Computed values

Task: estimate the HISS result for the (101) surface of Ba2La4As3N2 [I4/mmm] (9.5 Å film) (remark: doubtful: it includes the strain energy of another functional's geometry).
Answer: specific surface energy 0.68 J/m²

Q: What does r2SCAN0 give for Nb substituting for Ti in V2Ti2O7 [C2/m] (1 in 6)?
A: The calculated widest band gap in the vicinity of the Fermi level is 1.887 eV, the total magnetic moment per cell is 13 μ_B and the maximum site-projected spin moment is 2.009 μ_B.

Q: What does PET-OMat-S (machine-learned potential) give for orthorhombic Al3NiLu2LaGe2 [Amm2, #38]?
A: The bulk elastic modulus is 83 GPa.

Task: estimate the DFT (r2SCAN) result for the (11-20) surface of MgMoN2 [P63/mmc] (7.2 Å film).
Answer: specific surface energy 3.34 J/m²

Q: What does DFT (PBEsol) give for a substitutional O impurity at the C site (site 3 of 8) in 24R-SiC (3.12% O doping) (remark: doubtful)?
A: The total magnetic moment per cell is 0.482 μ_B and the maximum site-projected spin moment is 0.042 μ_B.

Task: estimate the DFT (r2SCAN) result for the (11-20) surface of rhombohedral Sc2SbS [R3m, #160] (7.4 Å thick).
Answer: average nearest-neighbor distance 2.585 Å, slab thickness between the outermost nuclei 6.558 Å and minimum atomic pair distance r_min 2.470 Å

Q: What does DFT-LDA give for AgCu2GaS4 [Fmm2]?
A: The calculated bandgap energy is 0.00 eV.

Task: estimate the DFT (PBEsol) result for a substitutional Hf impurity at the Ca site (14-fold site) in monoclinic Mg4Ca8Sr [C2/m, #12] (on 1 of 16 sublattice sites).
Answer: DOS within ~0.4 eV of E_F 1.128 states/eV per atom